DFT results

* (100) tetragonal PuOs2Si2 surface (I4/mmm, tetragonal), 4.1 Å thin film: LDA electron work function 4.6 eV
* triclinic Ca3Ni2Ga3 (P-1, triclinic): r²SCAN+rVV10 mean density of states in a window of roughly ±0.4 eV centred on E_F 0.476 states/eV per atom
* monoclinic Y4Ru4Ga (C2/m, monoclinic): PBEsol volume per atom 21 Å³ per atom
* delafossite YCuO2 (R-3m, rhombohedral), point defect Ga_Cu, 1/13 substitution: r2SCAN substitutional energy 0.1 eV